stibnite diantimony trisulfide, hole-type charge carriers / HSE06 with spin–orbit coupling / S (900 K, doping 1e+18 cm⁻³): 722 uV/K / S (900 K, doping 1e+19 cm⁻³): 525 uV/K / S (900 K, doping 1e+20 cm⁻³): 332 uV/K / S (900 K, doping 1e+21 cm⁻³): 164 uV/K
Ag₄Bi₃InS₈ [R3̄m], hole-type charge carriers / HSE06 with spin–orbit coupling / S (900 K, doping 1e+18 cm⁻³): 28 uV/K / S (900 K, doping 1e+19 cm⁻³): 62 uV/K / S (900 K, doping 1e+20 cm⁻³): 227 uV/K / S (900 K, doping 1e+21 cm⁻³): 144 uV/K
Ca₂InSbO₆ [P2₁/c], conduction electrons / HSE06 with spin–orbit coupling / S (900 K, doping 1e+18 cm⁻³): -518 uV/K / S (900 K, doping 1e+19 cm⁻³): -322 uV/K / S (900 K, doping 1e+20 cm⁻³): -143 uV/K
CdGeAsP [Cc], hole-type charge carriers / r2SCAN with spin–orbit coupling (remark: The undoped crystal's own electrons and holes change the coefficient by 10 μV/K or more up to 10¹⁸ per cm³ at 900 K, and the second set's often at heavier doping and lower temperature too. Those values hang on the gap, and on giving electrons and holes the same relaxation time. r2SCAN usually makes a gap too narrow. HSE06 gives these bands a gap of 1.06 eV) / S (900 K, doping 1e+18 cm⁻³): 395 uV/K / S (900 K, doping 1e+19 cm⁻³): 425 uV/K / S (900 K, doping 1e+20 cm⁻³): 252 uV/K / S (900 K, doping 1e+21 cm⁻³): 118 uV/K